Calculations on ScAu3 [Pmmn, no. 59] with LDA (VWN) yield a N(E) within ~0.2 eV of E_F of 0.412 states/eV per atom.